Calculated properties

Calculations on N6Ta3TiV2 in R32 (constrained to the TiTa3Nb2N6 lattice) with HSE03 yield a N(E) within ~0.4 eV of EF of 0.296 states/eV per atom. Calculations on As2B3InN2 in P3m1 with r²SCAN-L yield a N(E) within ~0.2 eV of EF of 0.064 states/eV per atom. Calculations on AgSi3Sr in I4mm (-1.2% (110) biaxial strain) with r²SCAN yield a lowest optical phonon frequency at Γ (imaginary shown as negative) of 96.42 cm^-1. Calculations on Hg5SSe4 in R3m with SCAN yield a calculated energy gap of 0.00 eV.